Computed values

- monoclinic HfO2 [P21/c], interstitial B, net spin 1 μB at charge 0 and 0 μB at charge -1: r2SCAN + one-dimensional multiphonon theory with HSE06 coupling (remark: one charge is never the lowest (negative U); one vibration describes it poorly; near or past the s-wave limit, so it only shows fast capture; such values missed their lab check badly, and real capture can be far faster) direct multiphonon capture cross-section at 300 K (electron capture at charge 0) 3.5e-15 cm²